atomic chlorine on the bare Ni(111) surface, coverage 1.20 per nm² by r2SCAN+rVV10 → shortest bond length between an Cl atom of the adsorbate and an Ni atom of the surface 2.28 Å
SiMe3Cl adsorbed on bare NiSi(010), in the setting Pnma, whose b is the shortest axis, coverage 0.89 per nm², intact by r2SCAN+rVV10 (remark: the thin slab distorts; the surface is metastable, as it has a lower form; at best metastable, as a reacted form is lower in r2SCAN+rVV10) → shortest bond length between an Cl atom of the adsorbate and an Ni atom of the surface 2.44 Å, largest adsorption-induced change in Si-Cl bond length 0.050 Å
Ni(tmeda)Cl2 adsorbed on Ni-terminated δ-Ni2Si(100) (axes b < a < c), tmeda: tetramethylethylenediamine by rev-vdW-DF2 → closest Cl(ads)–Ni(surf) contact 2.22 Å, r(Ni–N) within the adsorbate 2.02 Å, length of the longest C-N bond within the adsorbed species 1.49 Å, internal C-C bond length of the adsorbate 1.51 Å, length of the longest Ni-Cl bond within the adsorbed species 2.22 Å